r²SCAN run on CdSe (cadmium selenide) (P42/mnm, tetragonal), (110) surface plane, 7.9 Å thick film finished: electron affinity = 4.30 eV [lab value: CdSe (wurtzite, P63mc): electron affinity = 4.95 eV (300 K)]
PET-OMat-S (machine-learned potential) run on Ta11NbCr4 (Pm-3m) finished: volume = 16.6 Å³/atom
rVV10 run on La2PbI2 (P-3m1, trigonal), neutral Pb_La, 35 atoms per supercell, pure elements as reference finished: formation energy = 2.04 eV
r²SCAN run on (110)-oriented LaTa2Ru3 surface (P4/mmm, tetragonal), 4.4 Å thick film finished: surface energy = 1.87 J/m2
SevenNet-l3i5 (machine-learned potential) run on BaCaAg2Zn2 (P-3m1) finished: volume = 26.2 Å³/atom
AM05 run on hexagonal tungsten trioxide (P63/mcm, hexagonal), Cl_O (next to 1 W), on 1 of 18 sublattice sites finished: calculated widest gap near the Fermi level = 0.932 eV, calculated gap between filled and empty levels = 0.000 eV [lab value: undoped WO3 (phase not stated): band gap = 2.7 eV (indirect, approximate)]
r²SCAN run on (010)-oriented Sr2CuGe2 surface (C2/m, monoclinic), 8.7 Å thick film finished: mean distance to the nearest neighbour = 2.684 Å, distance between the film's outermost nuclei = 7.005 Å, shortest distance between two atoms = 2.368 Å
PBEsol run on Sc4O (Cmce) finished: elastic Debye temperature = 413.8 K
SevenNet-l3i5 (machine-learned potential) run on IrNi3B2 (C2/m), (001) surface, 12.0 Å film finished: surface energy = 2.15 J/m2
PBEsol run on Y2FeIn8 (Cmmm, orthorhombic), Hg_In (site 2 of 3), on 1 of 24 sublattice sites (remark: doubtful) finished: lattice constant a = 6.395 Å, lattice constant b = 6.406 Å, lattice constant c = 12.03 Å, mean distance from the doped site to its 12 nearest neighbours = 3.200 Å, change in volume per atom = 0.373 %
PBEsol run on C11b Cr2Al, Cu_Cr, on 1 of 18 sublattice sites finished: density of states within about 0.4 eV of the Fermi level = 0.727 states/eV per atom
r²SCAN0 run on orthorhombic calcium zirconate (Pnma, orthorhombic) finished: calculated widest gap near the Fermi level = 6.853 eV, calculated gap between filled and empty levels = 6.853 eV
HSEsol run on (11-20)-oriented wurtzite magnesium sulfide surface (P63mc, hexagonal), 18.1 Å thick film finished: calculated band gap = 4.41 eV
r²SCAN+rVV10 run on CuHg2GaSe4 (I-4, tetragonal), Ni_Ga, on 1 of 5 sublattice sites (remark: doubtful: the moment doesn't fit the electron count, so bands are partly filled on this k-mesh) finished: net spin moment of the cell = 2.699 μB, largest spin moment on one atom = 1.278 μB
HSEsol run on (100)-oriented InMnF3 surface (Ama2, orthorhombic), 6.1 Å thick film (remark: not the ground state) finished: magnetic moment = 1.00 μB/atom
rev-vdW-DF2 run on Hf2Pt4Se8Te3S (P1, triclinic) finished: mean distance from S to its 3 nearest neighbours = 2.413 Å
PBEsol run on NiAgAl3 (I4mm, tetragonal), Zn_Al (next to 4 Ag and 8 Al), on 1 of 15 sublattice sites finished: density of states within about 0.4 eV of the Fermi level = 0.398 states/eV per atom
GAM run on Rh2PtIn (P4/mmm, tetragonal), Zn_In, on 1 of 8 sublattice sites (remark: doubtful: it includes the strain energy of another functional's geometry) finished: substitution energy = 0.48 eV
AM05 run on PtAgCu3 (I4mm, tetragonal), neutral Ag_Pt, supercell size: 25 atoms (remark: doubtful) finished: density of states within about 0.4 eV of the Fermi level = 0.367 states/eV per atom
r²SCAN run on scheelite-type barium tungstate (I41/a, tetragonal), Ru_W, x_Ru = 25% finished: net spin moment of the cell = 2 μB, largest spin moment on one atom = 0.926 μB
LDA run on Au5Ag4Zn4 (P-1, triclinic), neutral Ag_Au (next to 3 Ag, 4 Au and 5 Zn), 26 atoms per supercell, pure elements as reference (remark: doubtful: it includes the strain energy of another functional's geometry) finished: formation energy = 0.25 eV
BEEF-vdW run on LaPd4Sn6 (I-42m) (remark: doubtful: it includes the strain energy of another functional's geometry) finished: formation energy = -0.45 eV/atom
HSE03 run on Fe2Au4Pd3 (C2/m, monoclinic) finished: magnetic moment = 0.83 μB/atom
r²SCAN run on Pb8Se3Te5 (P-4m2, tetragonal), neutral V_Te (site 4 of 4), 32 atoms per supercell, pure elements as reference finished: formation energy = 2.27 eV
r²SCAN run on (111)-oriented YbPb3 surface (Pm-3m, cubic), 8.3 Å thick film finished: mean distance to the nearest neighbour = 3.353 Å
LDA run on (100)-oriented Sc3AsTe surface (P21/m, monoclinic), 12.8 Å thick film finished: calculated band gap = 0.00 eV
AM05 run on TaCu2Al (P4mm, tetragonal), Ga_Al, on 1 of 8 sublattice sites finished: density of states within about 0.4 eV of the Fermi level = 0.380 states/eV per atom
r²SCAN+SOC run on TaCo2P2 (P-3m1, trigonal), Te_P, on 1 of 12 sublattice sites finished: density of states within about 0.4 eV of the Fermi level = 0.580 states/eV per atom
HSE06 run on Ti8CO4 (P-4m2, tetragonal), neutral V_Ti (next to 3 O), 26 atoms per supercell, pure elements as reference (remark: doubtful: it includes the strain energy of another functional's geometry) finished: formation energy = 1.56 eV
LDA run on Sc4Ga3Ge (Pmm2, orthorhombic), neutral Ge_Sc (next to 6 Ga and 1 Ge), 32 atoms per supercell, pure elements as reference (remark: doubtful: it includes the strain energy of another functional's geometry) finished: formation energy = 2.34 eV
PET-OMat-S (machine-learned potential) run on BaYIn2 (P4/mmm), (110) surface, 13.8 Å film finished: surface energy = 0.49 J/m2
PET-OMAD-S (machine-learned potential) run on MgYRh (P-62m, hexagonal) finished: bulk modulus = 83 GPa